First-principles data

According to r2SCAN+D4, the LiBa2AlS4(100) surface (P21/m) (13.7 Å thick film) has an ionization potential of 5.39 eV.